## Hf₀.₇₅Zr₀.₂₅O₂:Mg (Pca2₁, 3.12% cation-site substitution, 1.56% of O sites vacant for charge balance), stress-free, one quasi-random Hf23Zr8MgO63 cell, single domain, axis 1 the long one and 3 along the polarization as counted from fluorite
DFT (r2SCAN) results
remark: not checked against measurements
piezoelectric strain constant d33: -1.3 pm/V
piezoelectric strain constant d31: -3.5 pm/V
piezoelectric strain constant d32: -2.2 pm/V
piezoelectric strain constant d15: -3.5 pm/V
piezoelectric strain constant d24: 7.1 pm/V
thin-film piezoelectric coefficient d33,f along c, substrate-clamped: -2.98 pm/V

## Hf₀.₅Zr₀.₅O₂ (polar orthorhombic, No. 29) doped with Ga on 3.12% of cation sites and F on 1.56% of anion sites, stress-free, one quasi-random Zr16Hf15GaO63F cell, single domain, axis 1 the long one and 3 along the polarization as counted from fluorite
hybrid DFT (HSE06) results
remark: not checked against measurements
piezoelectric strain constant d33: -1.7 pm/V
piezoelectric strain constant d31: -5.1 pm/V
piezoelectric strain constant d32: -1.8 pm/V
piezoelectric strain constant d15: -5.0 pm/V
piezoelectric strain constant d24: 7.0 pm/V
thin-film piezoelectric coefficient d33,f along c, substrate-clamped: -3.46 pm/V